Calculated properties

When COOH adsorbed on Rh(111) precovered with 2.5 Me-amd per nm² (1.57 nm² cell, Me-amd: N,N'-dimethylacetamidinate) is calculated with RPBE//rev-vdW-DF2 (remark: the same calculation in rev-vdW-DF2 missed its lab check on clean surfaces; the clean surface's cell may differ in width), the ΔE_ads relative to the clean surface (positive = weaker adsorption) is 0.10 eV.
When the reaction Ru(Me-amd)2(CO)2* → Ru(CH3NC(CH3)NCH2)(Me-amd)(CO)2* + H* on Al-terminated RuAl(100) precovered with 14.9 Al per nm² (1.61 nm² cell, Me-amd: N,N'-dimethylacetamidinate) is calculated with RPBE//rev-vdW-DF2 (remark: the surface itself rearranges; the layer is metastable; it binds differently on the clean surface), the transition-state energy relative to that on the clean surface, both referenced to the gas phase is 0.19 eV.
We ran r2SCAN + one-dimensional multiphonon theory with HSE06 coupling on a nearest-neighbor P_N–V_N pair in GaN (M_tot = 0 μ_B at q = +3, M_tot = 1 μ_B at q = +2) (remark: one charge is never the lowest (negative U); one charge would lose its carrier to a band; the repulsion is overstated; such values missed their lab check badly, and real capture can be far faster) and found that its σ_p(T = 300 K) for direct multiphonon capture of a hole at a defect of charge +2 is 3.2e-24 cm².
We ran rev-vdW-DF2 on the dissociation of adsorbed CH3CH2CHC into adsorbed CH3CHCHC and H on Ir(100) and found that its transition-state C–H bond length for the bond being broken is 1.21 Å, its magnitude of the imaginary vibrational wavenumber at the saddle point, slab kept rigid is 69 cm^-1, its q_ads(TS), net Bader charge is -0.24 e and its zero-point energy contribution to the forward activation barrier is -0.07 eV.
When an F atom (bonded to Ti, and to Mo of the surface; one of 3 alike) of intact adsorbed TiF4 on clean Mo(110) (adsorbed at a surface density of 0.89 × 10¹⁴ per cm²) is calculated with RPBE ΔSCF on r2SCAN+rVV10 geometries (remark: its lab check passed, but had no case like this), the binding energy of the F 1s photoemission line (zero at the Fermi level, calibrated using one measured line) is 684.37 eV.
When Si-doped cubic SrTiO3 (Pm-3m) with 6.25% of the Ti sites substituted (1.0×10²¹ cm⁻³) (periodically repeated neutral dopants, lattice constants fixed at the undoped r2SCAN values, no SOC) is calculated with TASK on r2SCAN geometries (remark: not checked against measurements), the free-carrier-to-dopant ratio n_free/N_dop (carriers in host bands) is 0.00.
When Si(NHSiH3)(NH2)2-NHSiH3 + HO2⁻ (O-O intact) in aqueous solution, Si-N bond cleavage (silicon nitride cluster model) (3 added explicit waters, c(etchant) = 1 mol/L, along the associative path) is calculated with ωB97M-V/C-PCM//B3LYP-D4 (remark: this method missed its lab check), the Gibbs free energy of association of the separated reactants into the reactant complex at 25 °C is 29.1 kJ/mol, the Gibbs energy of the addition intermediate at 25 °C measured from the isolated reactants is 37.5 kJ/mol, the Gibbs free energy ΔG at 25 °C of the second transition state, in which the Si–N bond breaks and H is transferred, referenced to infinitely separated reactants is 56.2 kJ/mol and the relative free energy of the product complex (PC) at 25 °C, with the sum of the isolated reactants set to zero is -15.8 kJ/mol.
When Cl_O in cubic Y2O3 [Ia-3] (M_tot = 1 μ_B at q = 0, M_tot = 2 μ_B at q = -1) is calculated with DFT-HSE06 (remark: such values missed their lab check), the reorganisation energy λ for q = 0, starting at the q = -1 equilibrium geometry is 1.30 eV, the dimensionless Huang–Rhys coupling constant S for the defect relaxing in charge state 0 from its charge -1 geometry is 34, the energy of the effective phonon mode at charge 0, 1D configuration coordinate for the 0/-1 transition is 33 meV and the energy of the effective phonon mode at charge -1, 1D configuration coordinate for the 0/-1 transition is 33 meV.